monoclinic PbSrO2 (space group P2_1/m, No. 11)
functional: r²SCAN+rVV10
exfoliation energy: 39.9 meV/Å²